## ZrW2Mo in P2/m, at 5 GPa
DFT-LDA results
density of states within about 0.2 eV of the Fermi level: 0.739 states/eV per atom
mean Fermi velocity: 5.233 10⁵ m/s

## SrCuOS in No. 6
PBE+U results
density of states within about 0.2 eV of the Fermi level: 0.373 states/eV per atom

## Co2NF in No. 115, pressure: 5 GPa
DFT-LDA results
density of states within about 0.2 eV of the Fermi level: 0.443 states/eV per atom
mean Fermi velocity: 1.932 10⁵ m/s

## B2 RhAl in Pm-3m
r2SCAN meta-GGA results
density of states within about 0.2 eV of the Fermi level: 0.240 states/eV per atom
mean Fermi velocity: 6.071 10⁵ m/s
shear modulus (Hill average): 106.7 GPa
Young's modulus (Hill average): 275.1 GPa
elastic constant C11: 331.9 GPa
elastic constant C12: 159.8 GPa

## InAl3C3 in No. 187, +1.5% [1-100] uniaxial strain, lateral dimensions fixed
DFT (PBEsol) results
density of states within about 0.2 eV of the Fermi level: 0.258 states/eV per atom
energy relative to the unstrained cell: 1.955 meV/atom
uniaxial stress, positive in tension: 3.193 GPa

## ZrHfTi2Si4 in Pmmm
BLYP results
density of states within about 0.2 eV of the Fermi level: 0.515 states/eV per atom

## ThPt2Si2 in No. 139, -2.4% equibiaxial strain in (100)
r2SCAN meta-GGA results
density of states within about 0.2 eV of the Fermi level: 0.425 states/eV per atom
energy relative to the unstrained cell: 20.26 meV/atom
mean in-plane stress, positive in tension: -7.805 GPa

## Ge3Si2C3 in No. 156
DFT (PBEsol) results
density of states within about 0.2 eV of the Fermi level: 0.145 states/eV per atom

## MnMoN2 in No. 187
DFT (PBE) results
remark: not the ground state
density of states within about 0.2 eV of the Fermi level: 0.514 states/eV per atom
mean Fermi velocity: 1.726 10⁵ m/s
spin polarisation near the Fermi level: 53.21 %
largest spin moment on one atom: 2.624 μB

## ZrReS4 in No. 187, constrained to the MoReS4 lattice
vdW-DF results
density of states within about 0.2 eV of the Fermi level: 0.710 states/eV per atom

## Hg2AsF in No. 187, -1.5% equibiaxial strain in (0001)
PBE+D3(BJ) results
density of states within about 0.2 eV of the Fermi level: 0.250 states/eV per atom
mean Fermi velocity: 6.206 10⁵ m/s

## MgCu2 in Fd-3m, at 10 GPa
DFT (PBEsol) results
density of states within about 0.2 eV of the Fermi level: 0.407 states/eV per atom
melting point: 1378 K
experimental value: MgCu2 (Fd-3m) at ambient pressure: melting point = 800 °C (cooling curves)

## PdNiGe2 in No. 11, -0.5% equibiaxial strain in (001)
DFT (PBE) results
density of states within about 0.2 eV of the Fermi level: 0.374 states/eV per atom
energy relative to the unstrained cell: 0.457 meV/atom
mean in-plane stress, positive in tension: -0.848 GPa

## TaNbCo6 in P4/mmm, +2.4% biaxial strain in the (100) plane, other dimensions held
DFT-LDA results
density of states within about 0.2 eV of the Fermi level: 1.097 states/eV per atom
energy relative to the unstrained cell: 26.30 meV/atom
mean in-plane stress, positive in tension: 14.07 GPa

## CSi7 in No. 160
vdW-DF results
density of states within about 0.2 eV of the Fermi level: 0.036 states/eV per atom

## IrCo2Si6 in P-3m1
r2SCAN meta-GGA results
density of states within about 0.2 eV of the Fermi level: 0.285 states/eV per atom

## La2Co2O3Se2 in No. 139, nonmagnetic calculation
DFT (PBE) results
remark: doubtful
density of states within about 0.2 eV of the Fermi level: 0.448 states/eV per atom

## WNbAl6 in No. 12
revPBE results
density of states within about 0.2 eV of the Fermi level: 0.413 states/eV per atom

## AgGaSn in I4mm
DFT (PBEsol) results
remark: doubtful
density of states within about 0.2 eV of the Fermi level: 0.402 states/eV per atom
mean Fermi velocity: 11.52 10⁵ m/s

## In in P63/mmc
r2SCAN meta-GGA results
density of states within about 0.2 eV of the Fermi level: 0.407 states/eV per atom
mean Fermi velocity: 13.27 10⁵ m/s

## Hf4Al3 in No. 191
r2SCAN meta-GGA results
density of states within about 0.2 eV of the Fermi level: 0.363 states/eV per atom

## Ag3Cu3Sn2 in No. 38, -1.6% equibiaxial strain in (001)
DFT (PBEsol) results
density of states within about 0.2 eV of the Fermi level: 0.260 states/eV per atom
mean in-plane stress, positive in tension: -2.220 GPa

## PdNi3In2 in No. 187, -1% equibiaxial strain in (0001)
DFT (PBEsol) results
density of states within about 0.2 eV of the Fermi level: 0.842 states/eV per atom
energy relative to the unstrained cell: 3.007 meV/atom
mean in-plane stress, positive in tension: -2.982 GPa

## B1 NbC, -3% equibiaxial strain in (111)
r2SCAN meta-GGA results
density of states within about 0.2 eV of the Fermi level: 0.343 states/eV per atom
mean Fermi velocity: 8.566 10⁵ m/s
energy relative to the unstrained cell: 41.01 meV/atom
mean in-plane stress, positive in tension: -20.01 GPa

## Ta2NbVSi4 in Pmmm
DFT-LDA results
density of states within about 0.2 eV of the Fermi level: 0.526 states/eV per atom

## RhPtAl2 in No. 123
r2SCAN meta-GGA results
density of states within about 0.2 eV of the Fermi level: 0.395 states/eV per atom
mean Fermi velocity: 6.297 10⁵ m/s

## C11b WSi2
optB88-vdW results
density of states within about 0.2 eV of the Fermi level: 0.088 states/eV per atom

## Ru2NiGe2Si in No. 156, pressure: 3 GPa
DFT (PBEsol) results
density of states within about 0.2 eV of the Fermi level: 0.965 states/eV per atom

## Mg2Co3O5 in No. 119
DFT (PBEsol) results
density of states within about 0.2 eV of the Fermi level: 0.640 states/eV per atom
spin polarisation near the Fermi level: -27.99 %
largest spin moment on one atom: 2.251 μB

## NbZr2Te6 in No. 12
optB88-vdW results
density of states within about 0.2 eV of the Fermi level: 0.551 states/eV per atom

## Ba2HfNbO6 in P4/mmm, +2.25% shear strain between [001] and [110]
DFT (PBEsol) results
density of states within about 0.2 eV of the Fermi level: 0.217 states/eV per atom
energy relative to the unstrained cell: 1.886 meV/atom
shear stress: 1.926 GPa

## SnPt2Se6 in No. 164, -1.6% [1-100] uniaxial strain
PBE+D3(BJ) results
density of states within about 0.2 eV of the Fermi level: 0.158 states/eV per atom
energy relative to the unstrained cell: 1.685 meV/atom
uniaxial stress, positive in tension: -1.604 GPa